Task: estimate the PET-OMAD-S (machine-learned potential) result for Ti3NiS6 (space group R-3, No. 148) (uniaxial strain ∥ [1-100]: +3%, transverse dimensions constant).
Answer: energy relative to the unstrained structure 6.303 meV/atom and σ (uniaxial, tension positive) 4.147 GPa

Task: estimate the r²SCAN result for Nb3CoNi2Si3 (space group P3m1) (-0.5% biaxial strain in the (0001) plane).
Answer: energy relative to the unstrained structure 0.786 meV/atom and ⟨σ∥⟩ (tension positive) -1.427 GPa

Task: estimate the MACE-MPA-0 (machine-learned potential) result for ordered Mg0.25Cd0.25Zn0.5O (space group Pm, No. 6) ((010)-plane biaxial strain: +2%).
Answer: energy relative to the unstrained structure 5.408 meV/atom and ⟨σ∥⟩ (tension positive) 3.302 GPa

Q: What does PET-MAD-S 1.6 (machine-learned potential) give for Ba2Ga3Al4Ge (space group P-4m2, No. 115) ((001)-plane biaxial strain: +1.5%)?
A: The energy relative to the unstrained structure is 2.948 meV/atom and the ⟨σ∥⟩ (tension positive) is 1.357 GPa.

Q: What does MACE-MPA-0 (machine-learned potential) give for FeCu2 (space group Fmmm, No. 69) ((001)-plane biaxial strain: -0.75%) (remark: not the ground state)?
A: The energy relative to the unstrained structure is 0.745 meV/atom and the ⟨σ∥⟩ (tension positive) is -1.337 GPa.

Q: What does MACE-MPA-0 (machine-learned potential) give for ZrCoGe (space group Pnma) (+0.5% biaxial strain in the (001) plane)?
A: The energy relative to the unstrained structure is 0.567 meV/atom and the ⟨σ∥⟩ (tension positive) is 1.137 GPa.

Task: estimate the GGA-PBEsol result for triclinic CaGe2O5 (-2.25% biaxial strain in (001), no Poisson relaxation).
Answer: energy relative to the unstrained structure 12.38 meV/atom and ⟨σ∥⟩ (tension positive) -7.986 GPa

Task: estimate the MACE-MPA-0 (machine-learned potential) result for Ag2ZnSnS3Te (space group Cm, No. 8) ([100], [010] shear strain component = +1.5%).
Answer: energy relative to the unstrained structure 0.112 meV/atom and σ_shear 0.094 GPa

Q: What does MACE-MPA-0 (machine-learned potential) give for ordered Y2HfAs2.5P0.5 (space group Cm, No. 8) (-2.4% [010] uniaxial strain)?
A: The energy relative to the unstrained structure is 5.374 meV/atom and the σ (uniaxial, tension positive) is -3.198 GPa.

Task: estimate the rev-vdW-DF2 result for Pb3SnS4 (space group Pmm2, No. 25) (+2.4% [010] uniaxial strain).
Answer: energy relative to the unstrained structure 2.556 meV/atom and σ (uniaxial, tension positive) 1.287 GPa

Task: estimate the SevenNet-0 (machine-learned potential) result for MnFe5Pd2 (space group Pmmm, No. 47) (+2% biaxial strain in (001), no Poisson relaxation) (remark: doubtful: it relaxed to a cell whose proportions differ from the given one's by over 8%).
Answer: energy relative to the unstrained structure 10.14 meV/atom and ⟨σ∥⟩ (tension positive) 5.895 GPa

Q: What does r2SCAN+rVV10 give for O1-nickel dioxide ([11-20], [1-100] shear strain component = +2.25%)?
A: The energy relative to the unstrained structure is 2.264 meV/atom and the σ_shear is 3.372 GPa.

Task: estimate the SevenNet-0 (machine-learned potential) result for Zr2CoSi2 (space group C2/m, No. 12) (-0.75% [001] uniaxial strain).
Answer: energy relative to the unstrained structure 0.391 meV/atom and σ (uniaxial, tension positive) -1.046 GPa

Task: estimate the MACE-MPA-0 (machine-learned potential) result for D019 WIr3 (space group P63/mmc) (-0.8% biaxial strain in the (11-20) plane).
Answer: energy relative to the unstrained structure 4.979 meV/atom and ⟨σ∥⟩ (tension positive) -6.888 GPa

Task: estimate the PET-OMat-S (machine-learned potential) result for W2RuCo5 (space group Amm2, No. 38) (+3% [010] uniaxial strain).
Answer: energy relative to the unstrained structure 11.23 meV/atom and σ (uniaxial, tension positive) 9.582 GPa

Q: What does PET-OMat-S (machine-learned potential) give for MnPdNiGa (space group I-4m2, No. 119) (+2% biaxial strain in (001), no Poisson relaxation)?
A: The energy relative to the unstrained structure is 8.615 meV/atom and the ⟨σ∥⟩ (tension positive) is 4.926 GPa.